First-principles data

Task: estimate the r²SCAN+rVV10 shifted to the HSE06 gap result for C17H10AgF5N4O2 (P-1).
Answer: long-wavelength refractive index 1.81, clamped-ion dielectric permittivity ε(∞) 3.27, optical constant n at 589 nm 1.89, long-wavelength birefringence 0.422, birefringence at 589 nm 0.507 and Abbe number 12

Task: estimate the r²SCAN+rVV10 shifted to the HSE06 gap result for monoclinic cesium thallium niobium bromide (CsTlNbBr6) (#15).
Answer: long-wavelength refractive index 2.01, clamped-ion dielectric permittivity ε(∞) 4.05, optical constant n at 589 nm 2.02, long-wavelength birefringence 0.153, birefringence at 589 nm 0.108 and photon energy at which the direct absorption coefficient reaches 1 μm⁻¹ 1.54 eV

Q: What does r²SCAN+rVV10 shifted to the HSE06 gap give for rhombohedral vanadium selenide (VSe2) (#160)?
A: The long-wavelength refractive index is 3.89, the clamped-ion dielectric permittivity ε(∞) is 15.1, the optical constant n at 589 nm is 3.99, the long-wavelength birefringence is 0.796, the birefringence at 589 nm is 0.115 and the photon energy at which the direct absorption coefficient reaches 1 μm⁻¹ is 0.89 eV.

Task: estimate the r²SCAN shifted to the HSE06 gap result for ZnAuF6 (P21/c).
Answer: long-wavelength refractive index 1.94, clamped-ion dielectric permittivity ε(∞) 3.75, optical constant n at 589 nm 2.15, long-wavelength birefringence 0.064, birefringence at 589 nm 0.129 and photon energy at which the direct absorption coefficient reaches 1 μm⁻¹ 2.30 eV